In-Ga-Zn oxide (amorphous, 1:4:1 metal atomic ratio), Zn atom (bonded to 4 O at 1.87 to 2.11 Å), quenched structure 5, no defects by r²SCAN (remark: such values missed their lab check; a learned potential made the glass) => quadrupole coupling C_Q of ⁶⁷Zn -31.3 MHz, field-gradient asymmetry η 0.48
gaseous PH3, name: phosphine by binary-encounter-Bethe (BEB) theory on G0W0 levels//ωB97X-D3(BJ) (remark: not checked against measurements) => electron energy at the peak of the ionization cross section 60 eV